According to ωB97M-V//ωB97X-D3(BJ), MnO⁻ formation by gas-phase elimination of atomic F from MnOF⁻ (remark: not checked against measurements) has a 0 K dissociation energy of 5.72 eV. According to ωB97M-V//ωB97X-D3(BJ), gas-phase bond cleavage in ReOF₄⁻ yielding ReOF₃ + F⁻ (remark: not checked against measurements) has a 0 K dissociation energy of 4.24 eV. According to ωB97M-V//ωB97X-D3(BJ), InBr₂⁻ formation by gas-phase elimination of atomic Br from InBr₃⁻ (remark: not checked against measurements) has a 0 K dissociation energy of 2.23 eV. According to ωB97M-V//ωB97X-D3(BJ), the gas-phase dissociation GaCl2(NC4H8)⁻ → GaCl2 + NC4H8⁻ (ligand: pyrrolidino) (remark: not checked against measurements) has a 0 K dissociation energy of 3.78 eV.